Computed values

Compound & Space group & System & Functional & Result \\
\hline
TiSiC2 & R3m & - & PET-OMat-S (machine-learned potential) & Voigt–Reuss–Hill shear modulus 67.42 GPa; VRH Young's modulus 178.9 GPa; elastic tensor component C$_{11}$ 315.6 GPa; elastic tensor component C$_{12}$ 99.74 GPa; elastic tensor component C$_{13}$ 93.00 GPa; elastic tensor component C$_{33}$ 348.1 GPa \\
CrAlS3 & Cmc21 & - & r2SCAN+rVV10 & ΔH$_f$ -1.22 eV/atom \\
TiCu$_2$Sn & I4/mmm & lattice fixed to that of TiPd$_2$Sn & HSE06 & average DOS within approximately ±0.2 eV of the Fermi level 0.536 states/eV per atom; avg. Fermi velocity v$_F$ 4.472 10⁵ m/s \\
VSi & P2$_1$3 & - & PBEsol & ΔH$_f$ -0.53 eV/atom \\